Simulation summary

O at the Σ11 (113)[1-10] symmetric tilt grain boundary in fcc Cu, one solute atom per 0.85 nm²; r2SCAN meta-GGA (remark: this method missed its lab check); segregation energy at the most stable site, relative to an interstitial site in bulk Cu (negative = favorable segregation): -0.69 eV
sapphire (aluminium oxide), (H(i) + Va(O)) complex, charge 0, spin 1/2, about C1 symmetry, nucleus: Al with 1 H at 1.81 Å and 5 O at 1.85 to 2.04 Å, 3.6 Å from the atom with the most spin; PBEsol on HSE06 geometries (remark: this charge is never the stable one); ²⁷Al nuclear quadrupole coupling constant (NQCC): 4.11 MHz; ∫(ρ↑ − ρ↓) dV over the atom's Voronoi cell: 0.014 electrons
amorphous MoO3 with an OH density of 4.1 nm⁻², as a model of native Mo oxide, reaction Mo(CO)6 → Mo(CO)5* + CO, supercell area 1.46 nm², p_gas = 10 Pa; transition-state theory on rev-vdW-DF2//r2SCAN+rVV10 (remark: this method missed its lab check on sticking probabilities; from a constrained structure, not a true saddle; one patch of a glass that a learned potential made; with estimated vibrations); log10(net TOF / s⁻¹) at 150 °C, without competing reactions: -10.7; log10(net TOF / s⁻¹) at 250 °C, without competing reactions: -8.7; log10(net TOF / s⁻¹) at 350 °C, without competing reactions: -7.3; log10(net TOF / s⁻¹) at 450 °C, without competing reactions: -6.3
clean ruthenium (0001) surface, reaction [C2H3O2]* + Ru(cymene)(chd) → [C2H3O2]Ru(cymene)* + chd (Ru(cymene)(chd) = (1,3-cyclohexadiene)(p-cymene)ruthenium) at a full inhibitor layer of acetic acid (bound by AcOH → C2H3O2* + ½ H2; 7.6 per nm²), less one molecule per cell,, supercell area 1.57 nm², p_gas = 10 Pa; transition-state theory on rev-vdW-DF2//r2SCAN+rVV10 (remark: not checked against measurements; a spectator ligand has slipped on or left its metal; an unconfirmed saddle; with estimated vibrations); log10(net TOF / s⁻¹) at 150 °C, without competing reactions: -30.9; log10(net TOF / s⁻¹) at 250 °C, without competing reactions: -25.0; log10(net TOF / s⁻¹) at 350 °C, without competing reactions: -21.1
polar orthorhombic (Pca21) ZrO2 with Al on 12.5% of the cation sites and Nb on 12.5% of the cation sites, no applied stress, one SQS realization with cell contents Zr24Al4Nb4O64; r2SCAN+rVV10; CN_eff(Al): 5.4; average first-shell bond length of Al: 1.927 Å; CN_eff(Zr): 6.3; average first-shell bond length of Zr: 2.123 Å; CN_eff(Nb): 5.8; average first-shell bond length of Nb: 2.007 Å
gaseous BH(NH2)2, name: diaminoborane; ωB97M-V//ωB97X-D3(BJ); N 2p component of the MO emptied upon vertical ionization: 100 %; r_rms (ionized orbital, vertical ionization): 1.6 Å
tungsten (W) (Im-3m, cubic), vacancy-mediated jump of one Pt solute atom into an adjacent vacant W site, hop length 2.74 Å, hop vector (0.5, 0.5, 0.5) in units of the lattice vectors a, b, c; PBEsol + a wind-force scattering model (remark: the same calculation in r2SCAN missed its lab check; its sign is often wrong in transition metals); electron-wind coefficient K = Z*_wind ρ for current along the jump (negative for a push along the electron flow): -256 micro-ohm cm
freestanding (011)-oriented monoclinic HfO2 (P21/c) thin film with a thickness of 8 cation layers, uncapped, biaxial strain: +1.5%; one-shot HSE06 on r2SCAN+rVV10 orbitals and geometries (remark: not checked against measurements); specific surface energy (mean of both faces, relative to the equally strained crystal): 1.54 J/m2; total energy referenced to the zero-strain bulk monoclinic phase (space group P21/c): 472.4 meV per cation; bulk energy difference ΔE (equally strained parent crystal minus unstrained monoclinic P21/c): 9.6 meV per cation
amorphous Ga2O3, Ga atom (neighbours O at 1.83, 1.83, 1.88 and 1.90 Å; nearest metal Ga at 2.99 Å; 2.45 Å from the defect) at interstitial H (charge 0; as unbonded H; nearest metals Ga at 2.4 Å, Ga at 2.4 Å, Ga at 2.5 Å, Ga at 2.7 Å and Ga at 3.0 Å); HSE06 on r2SCAN geometries (remark: a learned potential made the glass; this method's Ga and In couplings were 30 to 70% too small in two measured radicals; the isotropic part lacks core polarization; this form is never the stable one in HSE06); isotropic average Tr(A)/3 of the ⁶⁹Ga hyperfine tensor: -48.6 MHz; smallest-magnitude principal value of the ⁶⁹Ga hyperfine tensor: -47.3 MHz; ⁶⁹Ga hyperfine coupling Ayy (intermediate-magnitude principal value): -49.0 MHz; principal value of A(⁶⁹Ga) with the largest magnitude: -49.3 MHz
MoIr3 (P63/mmc, hexagonal); DFT (PBEsol) (remark: not checked against measurements); ballistic-limit conductance per cross-sectional area, current crossing the (0001) plane: 0.779 ×10¹⁵ S/m²; ballistic-limit conductance per cross-sectional area, current crossing the (10-10) plane: 0.770 ×10¹⁵ S/m²; ballistic-limit conductance per cross-sectional area, current crossing the (11-20) plane: 0.767 ×10¹⁵ S/m²; ballistic-limit conductance per cross-sectional area, current crossing the (10-11) plane: 0.865 ×10¹⁵ S/m²; ⟨G/A⟩ in the ballistic limit, averaged over all plane normals: 0.825 ×10¹⁵ S/m²
silicon (Si), (H(i) + Sn(Si)) complex, total spin moment of 1 μB in the 0 charge state and 0 μB in the -1 charge state; r2SCAN meta-GGA (remark: one charge is never the lowest (negative U); such values missed their lab check); photoluminescence linewidth at 0 K for recombination of a conduction-band electron with the defect in charge state 0: 0.10 eV; full width at half maximum of the emission band at 0 K for hole capture at charge -1: 0.09 eV
(La, Al) co-substituted perovskite SrTiO3 (1 La on Sr sites and 1 Al on Ti sites per 4 formula units), lowest arrangement found, (110) film at -2% biaxial strain, space group Pm, pseudocubic axes a ≤ b, single domain at 0 K and fixed strain; DFT-LDA (remark: the same calculation in r2SCAN+rVV10 missed its lab check; for one orientation of the dopants; the cell is polar, so this may be a frozen ferroelectric's response; r2SCAN+rVV10 missed a lab check of how strain shifts anatase's soft mode; omits the quantum motion that keeps real SrTiO3 non-polar); out-of-plane induced polarization at 1 MV/cm (softer sense): 5.21 μC/cm2; capacitive energy density at 1 MV/cm (E ⊥ film plane, softer bias direction): 2.55 J/cm³
vacant O site in amorphous Ga–Zn oxide (Ga:Zn = 1:2), S7 (156-atom structural model); HISS (remark: a learned potential made the glass; not checked against measurements); E_CBM − ε(+2/0), each charge state in its own ground-state site: 0.40 eV
reaction Si2H6* + Br* → SiH3SiH2* + HBr* on Si-terminated NbSi2(10-12); optB88-vdW//rev-vdW-DF2 (remark: the same calculation in rev-vdW-DF2 missed its lab check); activation barrier from reactants adsorbed at infinite separation: 1.52 eV
stack of monoclinic HfO2(001) on amorphous SiO2, at interface 1; HISS (remark: one small model of the interface; the same calculation in HSE06 missed its lab check); valence band offset (VBM of monoclinic HfO2 less that of amorphous SiO2): 0.62 eV; conduction band offset (CBM of amorphous SiO2 less that of monoclinic HfO2): 1.41 eV
wurtzite Al0.67Sc0.33N with Y on 16.7% of the cation sites, (0001) film at +2% biaxial strain, one quasi-random Al24Sc16Y8N48 cell, single domain; r2SCAN+rVV10 (remark: not checked against measurements); stiffness matrix element C11: 245 GPa; stiffness matrix element C12: 142 GPa; stiffness matrix element C13: 124 GPa; stiffness matrix element C33: 146 GPa; stiffness matrix element C44: 111 GPa
clean (10-10) surface of Al0.25Ga0.75N, reaction NH3(g) → NH2* + H* (dissociative adsorption; NH2 goes to the Ga atom and H to the N atom) at two bonded surface atoms (bare Ga and bare N), 1.29 nm² surface cell; transition-state theory on ωB97M-V//r2SCAN+rVV10 (remark: r2SCAN+rVV10 missed its lab check on barriers; one random arrangement of the alloy; the adsorbed state is at another site); log10(k/s⁻¹) from the adsorbed state at 700 °C: 7.5; log10(k/s⁻¹) from the adsorbed state at 900 °C: 8.5; log10(k/s⁻¹) from the adsorbed state at 1100 °C: 9.2
titanium trialuminide (TiAl3) (I4/mmm, tetragonal), diffusion of interstitial H, rate-limiting transition state for 3D diffusion, H adjacent to 3 Al; r2SCAN meta-GGA; lower vibrational energy ħω of H perpendicular to the migration path (host atoms fixed): 105 meV; higher vibrational energy ħω of H perpendicular to the migration path (host atoms fixed): 219 meV
the aqueous cleavage of the B-O bond of B(OH)2-OSi(OH)3 (a cluster model of borosilicate glass) by water (helped by H2SO4), 3 further explicit waters, etchant at 1 mol/L, its parts already together, associative path; r2SCAN-D4/SMD//B3LYP-D4 (remark: this method missed its lab check); effective activation Gibbs energy at 25 °C (maximum rise above the lowest preceding minimum, reactants included): 48.2 kJ mol⁻¹; log10 of the reaction rate per bond in 1/s from the Eyring equation at 25 °C with the preassociated etchant complex at 1 M: 4.3
boron nitride (BN) (F-43m, cubic), W(i), Δμi = 0 for all elements, relative to the elemental phases; HSE06 hybrid DFT (remark: a lower state may be missing; not converged with the cell's size; a hybrid suits this metal reservoir poorly; not checked against measurements); midgap formation energy: 19.22 eV; defect charge state q (EF at midgap): 0.00 e; E_f(q = +2, EF = E_VBM): 14.91 eV; E_f(q = +1, EF = E_VBM): 16.80 eV; E_f(q = 0, EF = E_VBM): 19.22 eV; E_f(q = -2, EF = E_VBM): 30.10 eV
iPrOH adsorbed on β-Si3N4(0001) with 6.0 OH and 6.0 NH per nm², molecular adsorption, coverage 0.67 nm⁻²; HSE06-D3//r2SCAN+rVV10 (remark: not checked against measurements; the surface is metastable, as it has a lower form); Ead (negative values indicate attraction to the surface): -0.82 eV
amorphous multicomponent oxide with In, Ga and Zn cations in a mole ratio of 1:1:2, O atom (neighbours Ga at 1.88 Å (which has 4 O), Zn at 1.96 Å (4 O), In at 2.16 Å (4 O), Zn at 2.28 Å (4 O); 2.61 Å from the defect) at an O vacancy holding one H (charge +1; as H on metal; the missing O was bonded to 1 In, 1 Ga and 1 Zn; nearest metals Ga at 1.6 Å, In at 2.1 Å, Zn at 2.4 Å, Zn at 3.2 Å and Zn at 3.3 Å); r2SCAN ΔSCF (remark: not checked against measurements; a learned potential made the glass; without the cell's charged background, about 0.2 eV higher per unit of positive charge); O 1s core-level binding energy shift relative to the O average in the defect-free film: 0.78 eV
bare amorphous InGaZnO4, N atom (bonded to 3 Si, and to Zn of the surface) of intact adsorbed trisilylamine, coverage 0.86 per nm²; r2SCAN+rVV10 (remark: one small patch, and a learned potential made the glass; at best metastable, as a reacted form is lower); smallest bonded N–Si distance: 1.74 Å; N-Si bond length (max): 1.99 Å; adsorbate–surface N–Zn bond length: 2.05 Å; vertical distance above the highest heavy atom of the adsorbate-free surface: 0.5 Å
amorphous multicomponent oxide with In, Ga and Zn cations in a mole ratio of 2:3:1, H atom (neighbours Ga at 1.78 Å (which has 5 O), In at 1.99 Å (5 O); nearest O at 2.46 and 2.48 Å) at interstitial H (charge -1; as H on metal; nearest metals Ga at 1.8 Å, In at 2.0 Å, Ga at 2.8 Å, Ga at 3.0 Å and Ga at 3.2 Å); r2SCAN meta-GGA (remark: such values missed their lab check, which had only other elements; a learned potential made the glass; usually not the lowest form at this charge); ²H C_Q: 0.031 MHz; asymmetry parameter of the nuclear quadrupole interaction: 0.70
indium(III) arsenide (InAs), S(As), charge +1, defect conc. 1E20 cm-3, w/o free-carrier scattering; HSE06 (partly with r2SCAN force constants) + T-matrix and Boltzmann transport (remark: the same calculation in r2SCAN missed its lab check on dopants that give free carriers; the defect's scattering is probably a little low); κL (300 K, defect IFC perturbation only): 23.9 W/m-K
gas-phase reaction Te(NEt2)2 + H2O → Te(NEt2)(OH) + HNEt2; PBE0-D3(BJ); magnitude of the imaginary vibrational frequency at the first-order saddle point: 590 cm-1; breaking O-H bond length in the transition state: 1.363 Å; breaking Te-N bond length in the transition state: 2.183 Å; N-H distance of the forming bond at the TS: 1.156 Å; Te-O distance of the forming bond at the TS: 2.418 Å
chd adsorbed on Mo(110), chd: 1,3-cyclohexadiene; optB88-vdW//rev-vdW-DF2 (remark: the same calculation in rev-vdW-DF2 missed its lab check on binding energies); harmonic ΔG_ads at 200 °C, 10 Pa: -1.16 eV; harmonic ΔG_ads at 300 °C, 10 Pa: -0.88 eV; harmonic ΔG_ads at 400 °C, 10 Pa: -0.60 eV
the gas-phase dissociation InMe3(C2H4) → InMe3 + C2H4; r2SCAN-D4//ωB97X-D3(BJ) (remark: not checked against measurements); BDE(0 K): 0.30 eV
adsorbed HfBr3 on the silicon-terminated (210) surface of HfSi (indexed with b < c < a); detailed balance with unit sticking on optB88-vdW//rev-vdW-DF2 (remark: the same calculation in rev-vdW-DF2 missed its lab check on binding energies); log₁₀ of the desorption rate coefficient in s⁻¹ at 200 °C: -23.6; log₁₀ of the desorption rate coefficient in s⁻¹ at 300 °C: -16.4; log₁₀ of the desorption rate coefficient in s⁻¹ at 400 °C: -11.4
amorphous In-Ga-Zn oxide (In:Ga:Zn = 2:1:2), H atom (neighbours Ga at 1.71 Å (which has 4 O), In at 2.12 Å (5 O); nearest O at 2.56 and 2.61 Å) at an O vacancy holding one H (charge +1; as H on metal; the missing O was bonded to 3 In and 1 Ga; nearest metals Ga at 1.9 Å, In at 2.2 Å, In at 2.4 Å, In at 2.5 Å and Ga at 3.4 Å); r2SCAN meta-GGA (remark: such values missed their lab check, which had only other elements; a learned potential made the glass); ²H C_Q: 0.042 MHz; asymmetry parameter of the nuclear quadrupole interaction: 0.56
Si etch reaction in which HF2⁻(aq) accompanied by NH4⁺(aq) cleaves the Si-Si bond of the model cluster SiH2(SiH3)-SiH3, extra explicit H2O: 3, etchant: 1 mol/L, preassociated, mechanism: associative; PBE0-D3(BJ)/SMD//B3LYP-D4 (remark: this method missed its lab check); effective activation Gibbs energy at 25 °C (maximum rise above the lowest preceding minimum, reactants included): 104.9 kJ mol⁻¹; log10 of the reaction rate per bond in 1/s from the Eyring equation at 25 °C with the preassociated etchant complex at 1 M: -5.6
ordered Hf0.5Zr0.5O2 (Pc, monoclinic), (Va(O) + F(O)) complex, polar orthorhombic phase, Hf and Zr in alternate (001) planes, charge 0, spin 1/2, on the O site with 2 Hf and 1 Zr at a mean 2.11 Å and the O site with 2 Hf and 2 Zr at a mean 2.19 Å, about C1 symmetry, nucleus: Zr with 6 O at 2.07 to 2.25 Å, with the most spin; r2SCAN on HSE06 geometries; ∫(ρ↑ − ρ↓) dV over the atom's Voronoi cell: 0.188 electrons